Formula & System & Method & Remark & E$_{des}$ of the etch product [eV] \\
\hline
fluorinated α-Al2O3(0001), with 10.2 F per nm² & reaction Al(py)2* + 3 F* → Al vacancy + AlF3(py)2(g) (py = pyridine) at a top Al atom (originally bonded to 3 F and 3 O), in a rebuilt form of the surface, 1.37 nm² cell & rev-vdW-DF2//r2SCAN+rVV10 & not checked against measurements; a state may be metastable; the starting site has a lower form; the surface has many rebuilt forms, and lower ones may exist & 4.40 \\
α-AlF3(01-12) at its fivefold site & reaction Al(C2H5)2* + F* → Al vacancy + AlF(C2H5)2(g) at a top Al atom (originally bonded to 5 F), 1.92 nm² cell & r2SCAN+rVV10 & not checked against measurements & 2.98 \\
F-covered amorphous HfO$_2$ (6.7 F atoms/nm²) & reaction HfCl* + 3 F* → Hf vacancy + HfF3Cl(g) at a top Hf atom (originally bonded to 5 F and 1 O), surface unit cell of 1.19 nm² & r2SCAN+rVV10 & not checked against measurements; one patch of a glass that a learned potential made; the surface is metastable, as it has a lower form & 4.28 \\
β-ZrF$_4$ ($\bar{1}$11) facet & reaction ZrBr3* + F* → Zr vacancy + ZrFBr3(g) at a top Zr atom (originally bonded to 6 F), surface unit cell of 1.80 nm² & r2SCAN+rVV10 & not checked against measurements; a state may be metastable & 1.96 \\
amorphous-state HfF$_4$ & reaction HfCl4* → Hf vacancy + HfCl4(g) at a top Hf atom (originally bonded to 6 F), surface unit cell of 1.39 nm² & ωB97M-V//r2SCAN+rVV10 & not checked against measurements; a state may be metastable; one site of one small amorphous model & 2.20 \\
surface-fluorinated bixbyite In$_2$O$_3$(111) (F coverage: 3.4 atoms/nm²) & reaction In(OCH3)* + 2 F* → In vacancy + InF2(OCH3)(g) at a top In atom (originally bonded to 3 O and 3 F), surface unit cell of 1.78 nm² & rev-vdW-DF2//r2SCAN+rVV10 & not checked against measurements & 5.80 \\
β-ZrF$_4$ (100) facet & reaction Zr(C2H5)3* + F* → Zr vacancy + ZrF(C2H5)3(g) at a top Zr atom (originally bonded to 6 F), surface unit cell of 1.54 nm² & rev-vdW-DF2//r2SCAN+rVV10 & not checked against measurements & 1.81 \\